Relaxed structures from a DFT study of Al on Zn's site at the threading screw (c-type) dislocation in ZnO (P63mc)

They can include metastable forms and reference structures, such as a clean host or a free molecule. Learned potentials proposed many of the starting structures, and made any amorphous part.

The defect in the dipole's cell (AlO336Zn335, charge +1), relaxed in r2SCAN:
672
Lattice="17.7143 -19.567 2.6031 20.9673 19.567 -2.603 0 0 10.4225" pbc="T T T"
O 27.651 12.115 -1.49
O 18.044 12.114 -1.386
O 21.237 12.124 -1.258
O 24.451 12.123 -1.294
O 16.447 14.888 -1.348
Zn 14.747 10.252 -1.066
O 22.848 14.945 -1.092
O 19.625 14.957 -1.136
Zn 16.388 7.49 -0.859
Zn 27.7 10.236 -0.911
Zn 26.087 7.43 -0.777
Zn 18.003 10.237 -0.79
Zn 16.375 12.985 -0.845
O 21.239 17.757 -0.816
Zn 19.607 7.439 -0.671
Zn 21.232 10.24 -0.674
Zn 24.469 10.24 -0.715
Zn 26.095 13.038 -0.702
Zn 17.981 4.659 -0.585
Zn 22.852 7.439 -0.643
Zn 19.615 13.046 -0.635
Zn 22.855 13.038 -0.589
Zn 24.484 4.638 -0.535
Zn 21.224 4.657 -0.482
Zn 17.982 15.837 -0.512
Zn 21.237 15.831 -0.386
Zn 19.61 1.886 -0.238
Zn 22.851 1.882 -0.223
O 35.631 1.863 -0.227
O 5.129 4.656 -0.114
Zn 24.401 -0.879 0.131
Zn 1.883 0.903 0.105
Zn 5.121 0.894 0.095
O 32.302 1.859 0.084
O 8.304 4.784 0.078
Zn 14.581 -0.884 0.176
Zn 8.316 0.85 0.185
Zn 37.311 0.898 0.165
O 9.766 2.137 0.166
Zn 27.606 -0.847 0.258
Zn 33.976 0.896 0.303
O 34.031 4.645 0.251
O 9.992 7.472 0.411
Zn 16.333 -3.661 0.511
Zn 26.022 -3.667 0.544
Zn 6.731 3.669 0.495
O 11.646 4.659 0.596
O 11.596 10.282 0.561
O 30.947 -4.614 0.723
Zn 30.819 -1.509 0.743
Zn 11.536 1.547 0.745
O 30.804 4.631 0.724
Zn 8.281 6.586 0.85
O 13.211 7.482 0.78
Zn 27.591 -6.579 0.934
Zn 29.123 -3.902 0.949
Zn 13.122 -3.587 0.851
Zn 9.828 3.93 0.919
O 29.238 7.434 0.922
O 14.799 10.299 0.917
Zn 32.487 3.59 0.971
O 8.281 -4.619 1.088
O 13.442 2.004 1.072
O 14.829 4.707 1.132
O 16.419 7.484 1.12
O 27.631 10.235 1.067
O 16.402 13.087 1.131
Zn 11.562 -6.501 1.24
O 32.734 -1.939 1.229
O 9.958 -1.716 1.201
O 27.614 4.605 1.175
Zn 11.537 6.534 1.211
O 26.026 7.429 1.2
O 18.019 10.276 1.187
Zn 30.853 -6.508 1.326
O 29.252 1.72 1.263
O 19.609 7.437 1.307
O 22.827 7.433 1.337
O 21.222 10.262 1.305
O 24.43 10.263 1.263
O 19.62 13.094 1.344
O 26.04 13.085 1.279
Zn 9.948 -9.327 1.383
O 5.105 -4.621 1.407
O 17.985 4.619 1.395
O 24.441 4.597 1.448
Zn 30.918 6.489 1.361
Zn 13.132 9.346 1.382
O 22.83 13.08 1.389
Zn 9.973 -3.693 1.506
O 21.208 4.617 1.499
Zn 29.302 9.304 1.54
O 18.006 15.91 1.47
Zn 8.35 -6.516 1.613
O 6.719 -1.814 1.579
O 26.062 1.763 1.641
Zn 29.306 3.701 1.599
Zn 13.143 3.833 1.65
Zn 14.715 12.152 1.555
O 21.226 15.888 1.592
Zn 32.48 -3.793 1.731
O 3.508 -1.814 1.746
O 16.344 1.775 1.658
O 19.579 1.812 1.743
Zn 27.689 6.504 1.715
Zn 14.748 6.594 1.65
Zn 16.355 9.358 1.703
O 35.714 -1.777 1.764
O 22.822 1.808 1.76
Zn 26.064 9.301 1.804
Zn 17.984 12.124 1.844
Zn 27.669 12.074 1.75
Zn 16.361 14.904 1.841
Zn 17.963 6.525 1.899
Zn 19.597 9.317 1.891
Zn 22.837 9.314 1.928
Zn 24.458 12.114 1.938
Zn 6.764 -3.744 2.005
Zn 16.326 3.727 1.989
Zn 21.21 6.523 2.007
Zn 24.454 6.508 1.952
Zn 21.219 12.114 1.972
O 17.912 -0.989 2.076
O 21.185 -0.974 2.073
O 24.454 -0.984 2.121
O 1.877 0.981 2.088
O 5.14 0.984 2.083
O 37.288 0.994 2.148
Zn 26.088 3.714 2.059
Zn 19.599 14.912 2.098
Zn 22.845 14.902 2.139
Zn 3.516 -3.739 2.178
O 14.551 -1.045 2.209
O 8.36 1.015 2.185
Zn 19.572 3.739 2.174
Zn 22.825 3.735 2.193
Zn 8.269 -0.923 2.272
Zn 11.063 -0.639 2.252
Zn 30.431 0.712 2.305
Zn 27.608 0.871 2.341
Zn 14.621 0.962 2.28
O 33.935 1.039 2.339
O 19.587 -14.915 2.44
O 19.564 -3.751 2.357
O 22.817 -3.748 2.383
O 27.757 -1.132 2.384
Zn 5.137 -0.957 2.442
Zn 34.012 -0.947 2.379
Zn 17.948 0.95 2.449
Zn 21.24 17.686 2.406
O 16.319 -14.921 2.544
O 21.198 -6.527 2.546
O 16.312 -3.753 2.489
O 26.063 -3.762 2.534
Zn 1.904 -0.948 2.5
Zn 37.346 -0.941 2.514
Zn 21.191 0.955 2.486
Zn 24.432 0.958 2.483
O 6.756 3.76 2.485
O 17.961 -12.134 2.63
O 21.209 -12.119 2.595
O 19.583 -9.327 2.631
O 17.958 -6.53 2.601
O 24.449 -6.534 2.647
O 30.578 -1.141 2.614
O 24.426 -12.072 2.714
O 22.817 -9.306 2.663
O 11.544 1.125 2.687
O 14.715 -12.123 2.823
O 16.347 -9.343 2.751
O 14.719 -6.576 2.808
O 13.072 -3.799 2.838
Zn 16.279 -1.806 2.841
Zn 19.548 -1.828 2.791
Zn 22.795 -1.826 2.819
Zn 3.51 1.83 2.808
O 8.351 6.577 2.825
O 26.074 -9.32 2.854
O 27.686 -6.529 2.912
O 29.25 -3.696 2.926
Zn 6.726 1.83 2.909
Zn 35.675 1.811 2.944
O 9.952 3.858 2.87
Zn 17.977 -15.88 3.022
Zn 21.212 -15.885 2.993
O 13.098 -9.328 3.017
Zn 25.986 -1.848 2.98
O 32.435 3.779 2.96
O 11.468 -12.127 3.135
Zn 17.96 -4.623 3.111
Zn 21.18 -4.625 3.056
Zn 24.396 -4.634 3.148
Zn 5.106 4.636 3.106
Zn 14.743 -15.897 3.208
Zn 19.596 -13.083 3.181
Zn 22.812 -13.08 3.224
Zn 19.587 -7.445 3.219
Zn 22.796 -7.43 3.248
O 11.487 -6.515 3.22
Al 29.155 -1.936 3.247
Zn 9.821 1.927 3.209
O 11.6 6.509 3.193
Zn 16.369 -13.087 3.293
Zn 17.99 -10.277 3.297
Zn 21.199 -10.263 3.257
Zn 16.386 -7.464 3.343
O 30.908 -6.439 3.314
Zn 14.768 -4.677 3.308
O 30.846 6.494 3.342
Zn 24.399 -10.226 3.378
O 9.88 -9.322 3.361
Zn 26.007 -7.447 3.434
Zn 13.188 -1.938 3.402
Zn 8.256 4.69 3.385
Zn 34.136 4.665 3.416
O 13.202 9.312 3.361
Zn 13.147 -13.075 3.548
Zn 14.768 -10.263 3.486
Zn 27.555 -4.659 3.45
O 9.767 -3.84 3.474
Zn 32.568 1.923 3.524
O 29.245 9.302 3.52
O 14.797 12.144 3.533
Zn 27.64 -10.231 3.636
Zn 13.164 -7.457 3.642
O 8.25 -6.553 3.593
O 13.138 3.592 3.618
O 29.13 3.81 3.572
O 14.783 6.471 3.624
Zn 9.924 7.459 3.63
O 32.506 -3.61 3.724
O 27.609 6.535 3.695
O 16.398 9.306 3.681
O 27.633 12.1 3.729
Zn 11.552 -10.271 3.797
Zn 29.239 -7.42 3.755
Zn 11.544 -4.629 3.811
O 26.023 9.314 3.782
Zn 11.535 10.274 3.797
O 18.022 12.119 3.82
O 16.426 14.95 3.814
Zn 30.794 -4.599 3.941
Zn 30.902 4.614 3.924
Zn 11.475 4.651 3.85
O 17.992 6.475 3.878
O 24.421 6.477 3.932
O 19.618 9.295 3.869
O 22.829 9.302 3.907
O 24.443 12.136 3.916
Zn 9.949 -7.463 4.009
O 6.683 -3.65 3.995
O 11.346 -1.369 3.966
O 16.365 3.653 3.967
O 26.019 3.653 4.045
O 21.212 6.484 3.984
Zn 13.119 7.454 4.029
O 21.231 12.122 3.952
O 30.725 1.313 4.057
Zn 29.305 7.439 4.138
Zn 14.74 10.264 4.147
O 19.624 14.942 4.08
O 22.851 14.947 4.119
O 3.472 -3.678 4.158
O 19.582 3.683 4.152
O 22.803 3.679 4.171
Zn 9.562 -2.144 4.342
O 8.187 -0.789 4.252
O 14.605 0.843 4.279
O 27.5 0.816 4.307
Zn 12.764 1.732 4.339
Zn 14.682 4.619 4.323
Zn 16.342 7.445 4.347
Zn 27.688 10.223 4.308
Zn 16.364 13.037 4.34
Zn 8.278 -4.768 4.371
O 5.074 -0.876 4.421
O 34.081 -0.819 4.41
O 17.925 0.894 4.425
Zn 28.929 2.111 4.429
Zn 27.621 4.744 4.447
Zn 26.044 7.47 4.441
Zn 17.977 10.236 4.413
O 21.259 17.749 4.387
O 1.876 -0.887 4.478
O 37.341 -0.874 4.493
O 21.17 0.899 4.465
O 24.381 0.885 4.46
Zn 19.579 7.439 4.536
Zn 21.215 10.238 4.537
Zn 24.45 10.257 4.498
Zn 26.089 13.049 4.511
Zn 5.112 -4.66 4.633
Zn 17.928 4.647 4.628
Zn 22.826 7.447 4.569
Zn 19.604 13.031 4.577
Zn 22.845 13.041 4.624
Zn 32.539 -1.94 4.664
Zn 21.187 4.661 4.729
Zn 24.431 4.657 4.674
Zn 17.98 15.807 4.708
O 16.338 -1.875 4.83
O 19.576 -1.874 4.773
O 22.821 -1.876 4.799
O 3.538 1.878 4.789
Zn 16.23 1.861 4.787
Zn 21.237 15.824 4.82
Zn 6.69 -1.873 4.902
Zn 35.71 -1.869 4.896
O 6.831 1.868 4.893
Zn 25.983 1.892 4.949
O 35.721 1.887 4.934
O 17.965 -15.81 5.002
O 21.219 -15.815 4.973
O 21.206 -4.65 5.036
Zn 3.493 -1.884 4.984
O 26.061 -1.872 4.954
O 29.211 -1.937 5.003
Zn 19.535 1.884 4.965
Zn 22.776 1.889 4.997
O 24.467 -4.651 5.129
O 17.955 -4.65 5.09
O 10.159 1.89 5.14
O 5.161 4.648 5.089
O 14.712 -15.817 5.187
O 19.598 -13.036 5.159
O 22.837 -13.025 5.204
O 21.215 -10.235 5.236
O 19.589 -7.444 5.198
O 22.835 -7.432 5.227
O 16.347 -13.038 5.271
O 17.982 -10.259 5.274
O 16.375 -7.488 5.32
O 14.783 -4.776 5.288
Zn 17.961 -0.884 5.299
Zn 21.189 -0.892 5.304
Zn 1.914 0.904 5.317
Zn 5.167 0.894 5.312
Zn 17.977 -17.73 5.438
O 24.451 -10.218 5.354
O 26.083 -7.443 5.409
O 27.716 -4.653 5.41
O 13.322 -2.129 5.377
Zn 24.412 -0.879 5.365
Zn 14.769 -0.841 5.392
Zn 8.507 0.888 5.39
Zn 37.365 0.904 5.374
O 8.415 4.66 5.354
O 34.138 4.768 5.398
O 13.11 -13.008 5.524
O 14.729 -10.237 5.465
Zn 27.677 -0.841 5.456
Zn 34.172 0.881 5.544
O 32.677 2.112 5.502
O 27.705 -10.233 5.614
O 13.096 -7.462 5.625
Zn 19.584 -3.675 5.591
Zn 22.814 -3.682 5.612
O 10.006 7.458 5.609
Zn 19.602 -14.937 5.672
O 29.335 -7.431 5.732
Zn 16.354 -3.661 5.701
Zn 6.753 3.666 5.726
Zn 16.374 -14.941 5.78
Zn 21.205 -12.116 5.827
O 11.492 -10.264 5.778
Zn 17.986 -6.48 5.826
Zn 21.2 -6.48 5.781
O 11.442 -4.649 5.808
Zn 26.036 -3.668 5.789
O 11.636 4.655 5.822
O 11.596 10.265 5.775
Zn 17.995 -12.136 5.863
Zn 19.597 -9.3 5.863
Zn 22.804 -9.286 5.901
Zn 24.426 -6.481 5.884
O 30.945 -4.586 5.914
O 30.8 4.632 5.923
Zn 14.783 -12.115 6.043
Zn 24.398 -12.091 5.96
Zn 16.399 -9.335 5.985
O 9.876 -7.467 5.992
Zn 11.553 -1.539 5.958
Zn 8.336 6.5 6.044
O 13.2 7.457 6.005
Zn 26.032 -9.302 6.085
Zn 14.807 -6.579 6.06
Zn 27.644 -6.492 6.136
Zn 13.26 -3.924 6.13
Zn 29.234 -3.57 6.121
Zn 30.912 1.544 6.071
Zn 9.964 3.592 6.062
O 29.232 7.463 6.121
O 14.803 10.271 6.125
Zn 13.162 -9.329 6.246
Zn 32.623 3.922 6.249
O 8.26 -4.697 6.346
O 9.649 -1.996 6.285
O 14.807 4.623 6.296
O 16.404 7.45 6.324
O 27.646 10.279 6.287
O 16.453 13.007 6.316
Zn 11.558 -12.135 6.377
Zn 11.551 -6.527 6.423
O 13.131 1.723 6.408
O 29.011 1.969 6.374
O 27.604 4.683 6.424
Zn 11.522 6.505 6.448
O 26.018 7.466 6.419
O 18.029 10.234 6.389
Zn 30.905 6.518 6.548
O 19.614 7.427 6.515
O 22.828 7.438 6.549
O 21.229 10.26 6.516
O 24.433 10.279 6.477
O 26.058 13.103 6.49
Zn 9.952 -9.336 6.591
Zn 30.836 -6.461 6.563
O 5.104 -4.61 6.612
O 32.543 -1.755 6.612
O 17.985 4.622 6.612
Zn 13.134 9.326 6.59
O 19.635 13.082 6.557
O 22.843 13.085 6.602
Zn 13.115 3.698 6.714
O 21.214 4.616 6.709
O 24.438 4.607 6.654
Zn 14.74 12.129 6.746
O 18.038 15.908 6.696
O 16.372 1.819 6.784
Zn 14.736 6.517 6.822
Zn 29.31 9.329 6.753
O 21.253 15.889 6.799
Zn 8.339 -6.586 6.862
Zn 9.947 -3.826 6.863
Zn 32.443 -3.761 6.909
O 6.749 -1.768 6.875
O 35.779 -1.827 6.888
O 19.586 1.816 6.947
O 26.072 1.765 6.922
Zn 29.285 3.82 6.948
Zn 16.356 9.326 6.904
O 3.519 -1.808 6.965
O 22.828 1.808 6.977
Zn 27.682 6.576 6.958
Zn 26.075 9.341 7.022
Zn 17.963 6.528 7.108
Zn 19.612 9.302 7.103
Zn 22.847 9.318 7.14
Zn 18.021 12.071 7.058
Zn 24.478 12.13 7.15
Zn 16.468 14.78 7.1
Zn 6.764 -3.72 7.205
Zn 16.326 3.748 7.211
Zn 21.216 6.52 7.218
Zn 24.457 6.517 7.166
Zn 21.238 12.111 7.186
O 17.946 -0.977 7.287
O 21.208 -0.973 7.286
O 24.478 -0.985 7.347
O 1.9 0.981 7.3
O 5.173 0.997 7.296
Zn 26.087 3.723 7.267
Zn 19.636 14.901 7.306
Zn 22.873 14.908 7.35
O 17.995 -17.681 7.42
Zn 3.518 -3.735 7.396
O 14.726 -1.006 7.393
O 37.317 0.981 7.363
O 8.536 1.053 7.423
Zn 19.578 3.741 7.38
Zn 22.832 3.736 7.409
Zn 8.472 -0.956 7.496
O 27.84 -1.048 7.459
Zn 12.025 0.649 7.462
Zn 14.822 0.93 7.48
O 34.087 1.003 7.539
O 22.835 -3.751 7.592
O 19.584 -3.745 7.571
Zn 34.29 -0.918 7.648
Zn 31.492 -0.588 7.627
Zn 17.957 0.963 7.646
Zn 27.778 0.963 7.561
Zn 21.287 17.682 7.626
O 19.612 -14.912 7.652
O 16.333 -3.751 7.692
Zn 37.381 -0.955 7.725
Zn 1.915 -0.948 7.715
Zn 5.148 -0.942 7.669
Zn 21.195 0.957 7.698
Zn 24.445 0.957 7.706
O 6.771 3.759 7.704
O 16.356 -14.907 7.76
O 17.982 -12.127 7.842
O 21.23 -12.124 7.807
O 19.596 -9.328 7.842
O 17.972 -6.531 7.807
O 21.21 -6.531 7.759
O 26.088 -3.742 7.767
O 24.468 -12.12 7.935
O 22.835 -9.32 7.878
O 24.456 -6.528 7.862
O 11.543 -1.113 7.899
O 14.756 -12.076 8.022
O 16.366 -9.328 7.962
O 14.741 -6.564 8.037
Zn 19.576 -1.823 8.008
Zn 22.821 -1.83 8.03
O 30.903 1.131 8.032
Zn 3.537 1.836 8.014
O 10.013 3.806 8.05
O 8.363 6.58 8.019
O 26.077 -9.334 8.061
O 27.689 -6.56 8.109
O 13.136 -3.847 8.081
O 29.329 -3.788 8.101
Zn 16.36 -1.822 8.115
Zn 26.097 -1.8 8.124
Zn 6.807 1.812 8.058
Zn 18.002 -15.875 8.236
Zn 21.236 -15.883 8.202
O 13.103 -9.315 8.226
Zn 35.752 1.838 8.213
O 32.494 3.844 8.203
Zn 17.983 -4.627 8.312
Zn 21.199 -4.628 8.266
Zn 5.121 4.625 8.329
Zn 14.77 -15.881 8.398
Zn 19.612 -13.082 8.394
Zn 22.829 -13.09 8.439
O 11.481 -12.11 8.36
Zn 19.598 -7.447 8.43
O 11.488 -6.495 8.406
Zn 24.422 -4.623 8.365
Zn 13.266 -1.917 8.42
O 11.598 6.518 8.429
Zn 16.386 -13.073 8.5
Zn 18.002 -10.273 8.511
Zn 21.21 -10.266 8.469
Zn 22.81 -7.439 8.459
O 30.917 -6.476 8.545
Zn 8.317 4.68 8.521
O 30.843 6.488 8.53
Zn 24.418 -10.262 8.583
O 9.884 -9.293 8.572
Zn 16.409 -7.459 8.57
Zn 26.014 -7.457 8.635
Zn 14.832 -4.679 8.594
Zn 27.626 -4.663 8.591
Zn 29.209 -1.918 8.634
Zn 9.898 1.943 8.614
Zn 32.627 1.936 8.576
O 13.203 9.321 8.571
Zn 14.784 -10.229 8.703
O 13.321 3.846 8.683
Zn 34.199 4.682 8.704
O 29.249 9.29 8.732
O 14.814 12.126 8.732
Zn 13.2 -12.989 8.775
Zn 27.64 -10.25 8.844
Zn 13.164 -7.442 8.842
O 8.302 -6.458 8.837
O 9.95 -3.581 8.832
O 14.836 6.557 8.803
O 32.658 -3.862 8.855
O 29.288 3.586 8.918
O 27.656 6.455 8.932
Zn 9.92 7.454 8.851
O 16.421 9.334 8.885
Zn 11.553 -10.246 9.012
Zn 29.24 -7.432 8.967
Zn 11.543 4.63 9.021
O 26.045 9.288 8.998
Zn 11.529 10.257 9.003
Zn 11.613 -4.64 9.063
Zn 30.847 -4.6 9.139
O 18.015 6.484 9.091
O 24.444 6.463 9.144
O 19.635 9.293 9.082
O 22.841 9.295 9.119
Zn 9.969 -7.439 9.243
O 6.722 -3.643 9.183
O 31.088 -1.451 9.24
O 11.743 1.382 9.176
O 26.062 3.639 9.244
O 16.406 3.654 9.201
Zn 30.959 4.637 9.174
O 21.233 6.481 9.196
Zn 13.136 7.46 9.22
O 3.504 -3.675 9.374
O 19.62 3.681 9.359
O 22.84 3.678 9.386
Zn 29.319 7.432 9.368
Zn 8.407 -4.609 9.538
O 8.485 -0.833 9.495
O 14.904 0.795 9.461
Zn 6.744 -7.432 9.56
Zn 10.327 -1.724 9.556
O 5.165 -0.885 9.645
O 34.27 -0.816 9.61
O 27.791 0.82 9.561
O 18.023 0.883 9.625
Zn 29.605 1.741 9.63
Zn 13.53 2.15 9.551
Zn 27.734 4.612 9.625
Zn 14.812 4.77 9.58
Zn 32.904 -2.164 9.709
O 1.92 -0.891 9.692
O 37.392 -0.881 9.703
O 21.233 0.897 9.677
O 24.478 0.895 9.682
Zn 5.162 -4.639 9.846
Zn 6.861 -1.853 10.004
O 19.55 -1.871 9.989
O 22.808 -1.875 10.012
O 3.502 1.879 9.995
O 6.746 1.883 10.046
O 16.256 -1.861 10.1
O 26.047 -1.863 10.122
Zn 16.404 1.876 10.108
Zn 26.162 1.854 10.065
O 17.977 -15.812 10.217
O 21.229 -15.81 10.182
O 21.187 -4.648 10.246
Zn 3.557 -1.876 10.187
Zn 35.805 -1.89 10.215
O 24.44 -4.651 10.344
O 17.925 -4.643 10.295
O 14.726 -15.811 10.388
O 19.594 -13.03 10.372
O 22.833 -13.036 10.417
O 21.203 -10.236 10.447
O 19.57 -7.438 10.41
O 22.817 -7.434 10.436
O 12.926 -1.883 10.351
O 16.348 -13.028 10.481
O 17.965 -10.24 10.489
O 16.332 -7.442 10.545
Zn 17.92 -0.888 10.515
Zn 21.173 -0.894 10.513
O 24.433 -10.236 10.558
O 26.037 -7.488 10.613
O 27.611 -4.774 10.572
O 14.671 -4.653 10.564
O 29.024 -2.124 10.587
Zn 18.003 -17.732 10.653
O 14.724 -10.226 10.68
O 13.126 -13.007 10.752
O 27.696 -10.241 10.826
O 13.079 -7.452 10.822
Zn 19.564 -3.676 10.8
Zn 22.795 -3.68 10.825
Zn 19.613 -14.933 10.883
Zn 16.39 -14.93 10.984
Zn 21.207 -12.117 11.039
O 11.489 -10.258 10.989
O 29.317 -7.444 10.952
Zn 17.971 -6.471 11.045
Zn 21.186 -6.479 10.99
O 11.45 -4.65 11.035
Zn 17.994 -12.121 11.074
Zn 19.59 -9.296 11.075
Zn 22.798 -9.29 11.107
Zn 24.409 -6.484 11.088
Zn 24.404 -12.111 11.159
Zn 16.383 -9.299 11.198
O 9.885 -7.455 11.218
Zn 14.795 -12.098 11.27
Zn 26.01 -9.336 11.297
Zn 14.749 -6.494 11.256
Zn 13.156 -9.311 11.459
Zn 11.555 -12.131 11.577
O 17.955 -17.689 12.635
